First-principles data

the aqueous cleavage of the Si-O bond of Si(OH)3-OH by HF with H3PO4, 3 further explicit waters, etchant at 1 mol/L, its parts already together, associative path by ωB97M-V/SMD//B3LYP-D4 (remark: this method missed its lab check) -> Gibbs energy ΔG of the 2nd intermediate (addition complex) relative to the infinitely separated reactants at 25 °C 15.5 kJ/mol, relative free energy ΔG of the adduct INT3 at 25 °C with the separated reactants as reference 20.3 kJ/mol